| Crystal | Case | Theory | Remark | Result |
|---|---|---|---|---|
| gas-phase addition reaction of MoO2I2 with SiH4 giving Mo(SiH3O)(OH)I2 | - | r²SCAN-D4//ωB97X-D3(BJ) | not checked against measurements | heat of reaction ΔH at 298 K -42.4 kJ/mol |
| gas-phase reaction ZnCl(NEt2) → ZnCl(NHEt) + C2H4 | - | ωB97M(2)//PBE0-D3(BJ) | not checked against measurements | heat of reaction at 298 K (ΔH, negative if exothermic) 86.7 kJ/mol |
| metathesis reaction MoO2I2 + Zn(C2H5)2 → MoO2(C2H5)I + Zn(C2H5)I in the gas phase | - | PW6B95-D3(BJ)//ωB97X-D3(BJ) | not checked against measurements | heat of reaction ΔH at 298 K -64.7 kJ/mol |
| the gas-phase ligand exchange Ti(N(CH3)2)4 + AlH(CH3)2 → TiH(N(CH3)2)3 + Al(N(CH3)2)(CH3)2 | - | r²SCAN-D4//ωB97X-D3(BJ) | not checked against measurements | heat of reaction ΔH at 298 K 2.5 kJ/mol |
| gas-phase reaction BBr3 → BBr2 + Br | - | CCSD(T)//PBE0-D3(BJ) | not checked against measurements | ΔH_rxn at 298 K 409.3 kJ/mol |
| gas-phase reaction Zr(NiPr2)4 → Zr(NHiPr)(NiPr2)3 + propene | - | ωB97M-V//PBE0-D3(BJ) | not checked against measurements | heat of reaction at 298 K (ΔH, negative if exothermic) 32.4 kJ/mol; G(products) − G(reactants) at 298 K and 1 bar -31 kJ/mol; G(products) − G(reactants) at 500 K and 1 bar -73 kJ/mol; G(products) − G(reactants) at 700 K and 1 bar -114 kJ/mol |
| gas-phase reaction CF3CHO → CF3 + HCO | - | PBE0-D3(BJ) | not checked against measurements | ΔH_rxn at 298 K 331.8 kJ/mol; molar reaction entropy at 298 K, 1 bar 174 J/(mol K) |
| the gas-phase reaction Ir(Me-amd)(CO)2 → Ir(CO)2 + Me-amd | Me-amd: N,N'-dimethylacetamidinate | CCSD(T)//PBE0-D3(BJ) | not checked against measurements; spin-orbit coupling is treated only roughly; the program warned about an electronic state | ΔH_rxn at 298 K 442.2 kJ/mol |
| gas-phase addition reaction of OsO4 with SiH4 giving OsO3(SiH3)(OH) | - | PBE0-D3(BJ)//ωB97X-D3(BJ) | not checked against measurements; a species has a lower, rearranged form | heat of reaction ΔH at 298 K 12.1 kJ/mol |
| gas-phase oxidative-addition pathway from Rh(CH2CHCH2)(CO) + NH3 to RhH(CH2CHCH2)(NH2)(CO) | - | ωB97M-V//ωB97X-D3(BJ) | this method missed its lab check on transition metals' reaction enthalpies | heat of reaction ΔH at 298 K 10.1 kJ/mol; Gibbs free energy of the products relative to the reactants at 100 °C and 1 bar 66.8 kJ/mol; Gibbs free energy of the products relative to the reactants at 200 °C and 1 bar 81.8 kJ/mol; Gibbs free energy of the products relative to the reactants at 300 °C and 1 bar 96.5 kJ/mol; Gibbs free energy of the products relative to the reactants at 400 °C and 1 bar 111.0 kJ/mol |
| homogeneous gas reaction PtF6 + SiH3 → PtF5 + SiH3F (abstraction route) | - | CCSD(T)//ωB97X-D3(BJ) | the same calculation in ωB97M-V missed its lab check on transition metals' reaction enthalpies; strong spin-orbit coupling is left out | heat of reaction ΔH at 298 K -450.1 kJ/mol |
| the gas-phase oxidative addition CoCp(CO) + SiH2Cl2 → Co(SiH2Cl)CpCl(CO) | - | PBE0-D3(BJ)//ωB97X-D3(BJ) | the same calculation in ωB97M-V missed its lab check on transition metals' reaction enthalpies | heat of reaction ΔH at 298 K -34.6 kJ/mol |
| the gas-phase reaction WO2Cl → WO2 + Cl | - | r²SCAN-D4//PBE0-D3(BJ) | - | ΔH_rxn at 298 K 481.7 kJ/mol |
| gas-phase reaction CoCp(CO) + Si(OH)(CH3)(OSiH3)2 → CoH(OSi(CH3)(OSiH3)2)Cp(CO) | second reactant: a molecular model of a silanol beside a methyl; surface modeled: a low-k organosilicate | PW6B95-D3(BJ)//ωB97X-D3(BJ) | not checked against measurements | heat of reaction ΔH at 298 K 20.6 kJ/mol |
| homogeneous gas reaction RhCl(PF3)2 + SiCl3 → Rh(PF3)2 + SiCl4 (abstraction route) | - | PBE0-D3(BJ)//ωB97X-D3(BJ) | the same calculation in ωB97M-V missed its lab check on transition metals' reaction enthalpies | heat of reaction ΔH at 298 K -93.0 kJ/mol |
| gas-phase reaction Al(CH3CH(CH2)CH3)3 → Al(CH3CH(CH2)CH3)2(CH3) + CH3CHCH2 | - | RPBE//PBE0-D3(BJ) | not checked against measurements | ΔH_rxn at 298 K 36.0 kJ/mol |
| gas-phase reaction CH2CHCHCCH2 → CH2CCHCCH + H2 | - | PBE0-D3(BJ) | not checked against measurements | ΔH_rxn at 298 K 206.4 kJ/mol; molar reaction entropy at 298 K, 1 bar 125 J/(mol K) |
| gas-phase reaction Al(CH3CH(CH2)CH3)2(Me-amd) → Al(CH3CH(CH2)CH2)(Me-amd) + CH3CH(CH3)CH3 | Me-amd: N,N'-dimethylacetamidinate | CCSD(T)//PBE0-D3(BJ) | not checked against measurements | ΔH_rxn at 298 K 93.4 kJ/mol |
| the gas-phase reaction Pb(OtBu)2 → Pb(OH)(OtBu) + Me2C=CH2 | - | ωB97M(2)//PBE0-D3(BJ) | not checked against measurements | heat of reaction at 298 K (ΔH, negative if exothermic) 63.4 kJ/mol |
| gas-phase reaction CH3CH(CH3)NCHCH3 → CH3CHCH2 + CH3CHNH | - | r²SCAN+rVV10//PBE0-D3(BJ) | not checked against measurements | ΔH_rxn at 298 K 97.8 kJ/mol |
| gas-phase reaction Al(C2H5)Br2 → Al(C2H5)Br + Br | - | ωB97M(2)//PBE0-D3(BJ) | not checked against measurements | ΔH_rxn at 298 K 426.5 kJ/mol |
| the gas-phase reaction MoOCl3 + NH3 → MoOCl2(NH2) + HCl | - | ωB97M-V//PBE0-D3(BJ) | not checked against measurements | heat of reaction at 298 K (ΔH, negative if exothermic) 33.2 kJ/mol; G(products) − G(reactants) at 298 K and 1 bar 36 kJ/mol; G(products) − G(reactants) at 500 K and 1 bar 36 kJ/mol; G(products) − G(reactants) at 700 K and 1 bar 36 kJ/mol |
| gas-phase reaction Rh(acac)3 + HF → RhF(acac)2 + Hacac | acac: acetylacetonato | r²SCAN-D4//PBE0-D3(BJ) | not checked against measurements | heat of reaction at 298 K (ΔH, negative if exothermic) 153.7 kJ/mol |
| gas-phase oxidative addition of Si2H6 to Ru(tmm)(CO)2 to give Ru(SiH3)2(tmm)(CO)2 | tmm: trimethylenemethane | r²SCAN-D4//ωB97X-D3(BJ) | the same calculation in ωB97M-V missed its lab check on transition metals' reaction enthalpies; the bond is only partly broken in the product | heat of reaction ΔH at 298 K -126.3 kJ/mol |
| the gas-phase reaction WCl5 + Si(NH2)(OSiH3)3 → W(NH2)Cl4 + SiCl(OSiH3)3 | second reactant: a molecular model of an amino group on oxide; surface modeled: silicon oxynitride | ωB97M-V//ωB97X-D3(BJ) | not checked against measurements; strong spin-orbit coupling is left out | heat of reaction ΔH at 298 K -56.7 kJ/mol; Gibbs free energy of the products relative to the reactants at 100 °C and 1 bar -59.1 kJ/mol; Gibbs free energy of the products relative to the reactants at 200 °C and 1 bar -59.5 kJ/mol; Gibbs free energy of the products relative to the reactants at 300 °C and 1 bar -59.8 kJ/mol; Gibbs free energy of the products relative to the reactants at 400 °C and 1 bar -60.1 kJ/mol |
| gas-phase reaction SiH3OCH3 → SiHOCH3 + H2 | - | CCSD(T)//PBE0-D3(BJ) | not checked against measurements | ΔH_rxn at 298 K 178.6 kJ/mol |
| gas-phase addition reaction of WO2Cl2 with H2 giving WH(O)(OH)Cl2 | - | CCSD(T)//ωB97X-D3(BJ) | not checked against measurements | heat of reaction ΔH at 298 K 51.6 kJ/mol |
| gas-phase reaction SeH(tBu) → SeH2 + Me2C=CH2 | - | ωB97M-V//PBE0-D3(BJ) | not checked against measurements | heat of reaction at 298 K (ΔH, negative if exothermic) 75.8 kJ/mol; G(products) − G(reactants) at 298 K and 1 bar 29 kJ/mol; G(products) − G(reactants) at 500 K and 1 bar -3 kJ/mol; G(products) − G(reactants) at 700 K and 1 bar -34 kJ/mol |
| the gas-phase reaction AsH3 + H2O → AsH2(OH) + H2 | - | CCSD(T)//PBE0-D3(BJ) | not checked against measurements | heat of reaction at 298 K (ΔH, negative if exothermic) 51.1 kJ/mol |
| gas-phase reaction Co(iPr-amd)2 → CoH(iPr-amd) + CH3CH(CH3)NC(CH3)NC(CH3)CH3 | iPr-amd: N,N'-diisopropylacetamidinate | ωB97M(2)//PBE0-D3(BJ) | not checked against measurements | ΔH_rxn at 298 K 249.5 kJ/mol |
| gas-phase reaction Zn(C2H5)(hfac) → Zn + CH3CH2OC(CF3)CHC(CF3)O | hfac: hexafluoroacetylacetonate | r²SCAN+rVV10//PBE0-D3(BJ) | not checked against measurements | ΔH_rxn at 298 K 212.6 kJ/mol |
| gas-phase reaction Al(CH3CH(CH2)CH3)2(Me-amd) → Al(CH3CH(CH2)CH3)(Me-amd)(CH3) + CH3CHCH2 | Me-amd: N,N'-dimethylacetamidinate | RPBE//PBE0-D3(BJ) | the same calculation in ωB97M-V missed its lab check | ΔH_rxn at 298 K 29.1 kJ/mol |